First-principles data

r²SCAN gives a neutral Zn monovacancy in Ca2ZnNSb (space group #123) (30-atom cell) an average outward displacement of the defect's nearest neighbors of 0.335 angstrom and a maximum atomic displacement in the host lattice of 0.335 angstrom.
r2SCAN+rVV10 gives a Mn atom occupying a vanadium lattice site in VPd2Cu (space group #69) (1 in 8) an electronic DOS in a window of about ±0.4 eV centered on the Fermi energy of 0.656 states/eV per atom, a spin polarisation near the Fermi level of -5.43 %, a net spin magnetic moment per cell of 2.12 Bohr magnetons and a largest local magnetic moment (spin contribution) of 4.192 Bohr magnetons.
HSE gives neutral H at an interstitial site in MnGeCl4 (space group #12) (36-atom cell, from the pure elements) (remark: doubtful: it includes the strain energy of another functional's geometry) a formation enthalpy of 2.61 eV.
GGA-PBEsol gives Cd4SnS4Se (space group #160) a calculated bandgap energy of 0.00 eV.
optPBE-vdW predicts that the (10-10) face of AgCuAl3 (space group #164) (11.0 Å film) has a calculated bandgap energy of 0.00 eV.
r²SCAN gives Ba3Rh3Cu2IrSn6 (space group #22) a V/N of 24.4 Å3/atom.
MACE-MPA-0 (machine-learned potential) predicts that the (110) face of Ta3W2Mo (space group #123) (9.1 Å film) has a surface energy per unit area of 2.89 J/m².
r²SCAN gives Mg3Hf2ZrNi3 (space group #38) a V/N of 16.9 Å3/atom.
HSE gives a Ge atom occupying a Si lattice site (next to 2 Hf, 2 Mo and 2 Pt) in HfMoPt4Si6 (space group #6) (1 in 12) a substitution energy of 0.46 eV.
PET-OMat-S (machine-learned potential) gives neutral antisite Cu on the Sn sublattice (site 1 of 2) in Ag2Cu3NiSn2 (space group #25) (32-atom cell, from the pure elements) a formation enthalpy of 0.58 eV.
HSE gives a Mo atom occupying a Cr lattice site in ScCrO4 (space group #63) (1 in 6) a net spin magnetic moment per cell of 6 Bohr magnetons and a largest local magnetic moment (spin contribution) of 1.466 Bohr magnetons.
HSE predicts that a (100) film of Ca2CuFeO3S (about 8 Å thick, with Mn for the outermost Fe) has a largest local magnetic moment (spin contribution) of 3.993 Bohr magnetons.
rMS-RPBEl gives a Ta atom occupying a Ca lattice site in CaIrAl4Si2 (space group #123) (1 in 4) an electronic DOS in a window of about ±0.4 eV centered on the Fermi energy of 0.330 states/eV per atom.
GGA-PBEsol gives a neutral N vacancy (site 3 of 3) in Ti2W3C2N3 (space group P3m1) (40-atom cell) (remark: doubtful) a net spin magnetic moment per cell of 0.000 Bohr magnetons.
HSE gives ScRuPtSn (space group #119) an electronic DOS in a window of about ±0.4 eV centered on the Fermi energy of 0.205 states/eV per atom.
r²SCAN predicts that a Fe atom occupying a Te lattice site in α-TeO2 (1 in 16) has an a-axis lattice constant of 4.820 angstrom, a cell length c of 7.693 angstrom, an average distance from the dopant site to its 4 nearest neighbors of 1.804 angstrom and a change in average atomic volume of -1.181 %.
HSE predicts that the (101) face of WMo8 (space group #139) (8.9 Å film) (remark: doubtful: it includes the strain energy of another functional's geometry) has a surface energy per unit area of 3.66 J/m².
r²SCAN predicts that Li4OsH6 (space group #167) has an a-axis lattice constant of 8.201 angstrom and a cell length c of 10.08 angstrom.
HSE03 gives a neutral C monovacancy in ZrNb3CN3 (space group #156) (32-atom cell) an electronic DOS in a window of about ±0.4 eV centered on the Fermi energy of 0.313 states/eV per atom.
MACE-MPA-0 (machine-learned potential) predicts that ZrTiPd (space group I4mm) has a lowest zone-center optical phonon frequency (negative if imaginary) of 125.2 cm⁻¹.
GGA-PBEsol predicts that a Ru atom occupying a Fe lattice site in Sr3HfFe2O9 (space group #164) (1 in 6) has an electronic DOS in a window of about ±0.4 eV centered on the Fermi energy of 0.316 states/eV per atom, a spin polarisation near the Fermi level of -21.12 % and a net spin magnetic moment per cell of 16.01 Bohr magnetons.
HSE gives WRu3Si2 (space group #123) a formation enthalpy of -0.60 eV/atom.
MS0 gives L10 CoNi (space group P4/mmm) a magnetization M of 1.23 μ_B/atom. As measured, Co0.5Ni0.5 (alloy, Fm-3m) has a saturation moment per atom of 1.14 μB.
OFR2 predicts that ScHfAu4 (space group #123) has an electronic DOS in a window of about ±0.2 eV centered on the Fermi energy of 0.266 states/eV per atom.